r²SCAN gives a Zn atom (bonded to 4 O; 3.34 Å from the defect) at an O vacancy (charge 0; the missing O was bonded to 3 In and 1 Zn; nearest metals In at 1.5 Å, In at 2.0 Å, Zn at 2.8 Å, In at 2.8 Å and In at 3.3 Å) in low-density a-InGaZnO₄ (ρ = 5.24 g/cm³) (remark: such values missed their lab check; a learned potential made the glass) an electric quadrupole interaction constant C_Q(⁶⁷Zn) of -22.6 MHz and an asymmetry ηQ of the quadrupole coupling tensor of 0.30.